Calculated properties

An O atom (bonded to 1 Ga and 2 Zn; 3.12 Å from the defect) at an O vacancy holding one H (charge +1; as H on metal; the missing O was bonded to 1 In, 1 Ga and 1 Zn; nearest metals Zn at 1.8 Å, Ga at 2.2 Å, In at 2.2 Å, Ga at 3.2 Å and Zn at 3.7 Å) in low-density a-InGaZnO4 model with ρ = 4.75 g·cm⁻³ was studied in HSE06 on r²SCAN geometries (remark: such values missed their lab check; a learned potential made the glass), where its ¹⁷O quadrupolar coupling constant C_Q equals 6.00 MHz.

Within DFT (r2SCAN), an O atom (bonded to 2 In and 1 Zn at 1.94 to 2.20 Å) in In-Ga-Zn oxide (amorphous, 3:1:2 metal atomic ratio) (defect-free, quenched sample 3) (remark: such values missed their lab check; a learned potential made the glass) is found to have a ¹⁷O quadrupolar coupling constant C_Q of 3.38 MHz and an electric-field-gradient (EFG) asymmetry η of 0.04.